{"compound": "trigonal RhLiTe₂", "space_group": "P-3m1, No. 164", "method": "SCAN+rVV10", "density of states within about 0.2 eV of the Fermi energy [states/eV per atom]": 0.252, "⟨vF⟩ [10⁵ m/s]": 3.499}
{"compound": "hexagonal PdYP", "space_group": "P6₃/mmc, No. 194", "method": "r2SCAN+rVV10", "density of states within about 0.2 eV of the Fermi energy [states/eV per atom]": 0.331}
{"compound": "tetragonal Sc₄AsS₄", "space_group": "I4/m, No. 87", "method": "PBEsol", "single-crystal elastic constant C33 [GPa]": 204.9, "single-crystal elastic constant C44 [GPa]": 41.99, "polycrystalline Poisson's ratio ν (Hill average)": 0.230, "vL (polycrystal) [km/s]": 6.429, "transverse wave speed cT in a polycrystalline solid [km/s]": 3.808, "Debye temperature from elastic wave velocities [K]": 467.2}
{"compound": "SnPt2S2Te3Se", "space_group": "Cm", "method": "rVV10", "vL (polycrystal) [km/s]": 3.175, "transverse wave speed cT in a polycrystalline solid [km/s]": 1.792, "Debye temperature from elastic wave velocities [K]": 202.9}
{"compound": "chalcopyrite AgAlSe2", "space_group": "I-42d", "method": "PBEsol", "remark": "doubtful", "relative permittivity εr (electronic contribution, averaged over directions)": 7.386, "direction-averaged n(0)": 2.718, "lab value": "refractive index 2.47 (chalcopyrite)"}
{"compound": "YZrCu2In2", "space_group": "P-6m2", "method": "PET-MAD-S 1.6 (machine-learned potential)", "single-crystal elastic constant C44 [GPa]": 56.17, "polycrystalline Poisson's ratio ν (Hill average)": 0.280, "vL (polycrystal) [km/s]": 4.478, "transverse wave speed cT in a polycrystalline solid [km/s]": 2.474, "Debye temperature from elastic wave velocities [K]": 301.0}
{"compound": "trigonal Sn₃HfSe₈", "space_group": "P-3m1, No. 164", "method": "HSE06+D3(BJ)", "calculated E_gap [eV]": 0.86}
{"compound": "monoclinic Ge₅Si₃", "space_group": "Pm, No. 6", "method": "LDA", "calculated E_gap [eV]": 0.22}
{"compound": "LiCuS", "space_group": "P-6m2", "method": "PET-OMat-S (machine-learned potential)", "remark": "without LO-TO splitting", "top zone-centre optical mode [cm⁻¹]": 304}
{"compound": "hexagonal AuBaAs", "space_group": "P-6m2, No. 187", "method": "HSE12", "density of states within about 0.4 eV of the Fermi energy [states/eV per atom]": 0.054}
{"compound": "Cd4Hg2S4TeSe", "space_group": "P1", "system": "+1.5% biaxial strain in the (001) plane", "method": "PBEsol", "lowest zone-center optical phonon frequency (negative if imaginary) [cm⁻¹]": 29.15}
{"compound": "monoclinic Cu₂B₂STe₂Se", "space_group": "C2, No. 5", "method": "r2SCAN", "direction-averaged hole mass mh (harmonic mean) [mₑ]": 0.306, "frequency of the highest optical mode at Γ in the computed cell [cm⁻¹]": 591.2, "enthalpy of mixing ΔH_mix from the C2 end members Cu₂B₂SSe₃ and Cu₂B₂STe₃ [meV/atom]": 20.09}
{"compound": "orthorhombic Ga₂InBAs₄", "space_group": "Pmm2, No. 25", "method": "r2SCAN", "V/N [Å³ per atom]": 21.6}
{"compound": "rhombohedral In₂YCsBr₆", "space_group": "R3, No. 146", "method": "GW (G0W0@r2SCAN)", "calculated direct band gap [eV]": 5.410}
{"compound": "tetragonal Hg₂Cd₂MgSe₅", "space_group": "I-4m2, No. 119", "system": "-3.6% [110] uniaxial strain, lateral dimensions fixed", "method": "PBEsol", "remark": "without LO-TO splitting", "top zone-centre optical mode [cm⁻¹]": 305}
{"compound": "tetragonal BaNaSF", "space_group": "P4/nmm, No. 129", "method": "optB88-vdW", "me* [mₑ]": 0.38}
{"compound": "Cd2SiSeS3", "space_group": "P1", "method": "r2SCAN+D4", "remark": "doubtful: it includes the strain energy of another functional's geometry", "ΔHf [eV per atom]": -0.78}
{"compound": "orthorhombic GaAg₄Y₂Si₃", "space_group": "Amm2, No. 38", "method": "r2SCAN", "V/N [Å³ per atom]": 18.6}
{"compound": "cubic Sn₃CaTe₄", "space_group": "Pm-3m, No. 221", "method": "B3LYP", "remark": "doubtful: it includes the strain energy of another functional's geometry", "enthalpy of mixing ΔH_mix from the Fm-3m end members SnTe and CaTe [meV/atom]": -25.32}
{"compound": "CdHg5S4Te2", "space_group": "P3m1", "system": "+3% uniaxial strain along [11-20], other dimensions held", "method": "Stillinger-Weber (force field)", "energy relative to the unstrained structure [meV/atom]": 5.853, "uniaxial tensile stress (negative in compression) [GPa]": 2.268}
{"compound": "CoNiGe4", "space_group": "R-3m", "method": "r2SCAN", "V/N [Å³ per atom]": 14.9}
{"compound": "TiNb3C2", "space_group": "P3m1", "method": "r2SCAN", "V/N [Å³ per atom]": 13.8}
{"compound": "tetragonal MgSr₅", "space_group": "P4/mmm, No. 123", "method": "PBEsol", "remark": "doubtful", "phonon-induced electrical resistivity parallel to the basal plane at 300 K [micro-ohm cm]": 45.97, "phonon-limited resistivity along the c axis at 300 K [micro-ohm cm]": 77.14, "electron-phonon coupling strength λ": 0.339, "average distance an electron travels between collisions at 300 K [nm]": 7.625}
{"compound": "chalcopyrite SnZnP₂", "method": "B3LYP", "calculated direct band gap [eV]": 1.976, "lab value": "band gap 1.45 eV (chalcopyrite)"}
{"compound": "hexagonal Mo₃WSe₈", "space_group": "P-6m2, No. 187", "system": "uniaxial [11-20] strain of +0.75%", "method": "rVV10", "lowest zone-center optical phonon frequency (negative if imaginary) [cm⁻¹]": 15.34}
{"compound": "monoclinic Cs₄H₄S₂TeSe", "space_group": "Cm, No. 8", "method": "PBEsol", "ΔHf [eV per atom]": -0.71}
{"compound": "tetragonal VLuYAsO₈", "space_group": "I-4m2, No. 119", "method": "HSE06", "remark": "doubtful: it includes the strain energy of another functional's geometry", "enthalpy of mixing ΔH_mix from the I-4m2 end members Y₂VAsO₈ and Lu₂VAsO₈ [meV/atom]": 5.064}
{"compound": "orthorhombic Mo₂W", "space_group": "Cmme, No. 67", "method": "PBEsol", "V/N [Å³ per atom]": 15.5}
{"compound": "Cu3Sb", "space_group": "P63/mmc", "method": "HSE06", "remark": "doubtful: it includes the strain energy of another functional's geometry", "ΔHf [eV per atom]": -0.02, "lab value": "Cu3Sb (phase not stated): formation enthalpy -2.5 kcal/mol (298 K)"}
{"compound": "trigonal AlGaAsSb", "space_group": "P3m1, No. 156", "method": "PBEsol", "arithmetic mean of the Voigt and Reuss shear moduli [GPa]": 32.73, "Young's modulus E in the Hill approximation [GPa]": 82.96, "single-crystal elastic constant C11 [GPa]": 106.1, "single-crystal elastic constant C12 [GPa]": 40.56, "single-crystal elastic constant C13 [GPa]": 28.57, "single-crystal elastic constant C33 [GPa]": 128.0}
{"compound": "cubic NbAlPb₂O₆", "space_group": "Fm-3m, No. 225", "method": "HISS", "V/N [Å³ per atom]": 11.9}
{"compound": "cubic Cu₃PTe₄", "space_group": "P-43m, No. 215", "method": "PBEsol", "ΔHf [eV per atom]": 0.04}